Computed values

r2SCAN run on diffusion of the pair of substitutional Mg and a vacancy on Ni sites along the Σ5 (310)[001] symmetric tilt grain boundary in CsCl-type NiAl (remark: not checked against measurements; a path might leave an antisite behind; a lower path may exist) finished: activation energy for migration along [1-30] = 4.46 eV, migration barrier along the easiest direction, referenced to bulk = -0.62 eV, migration barrier in the easiest direction minus the bulk's, plus the segregation energy = -2.74 eV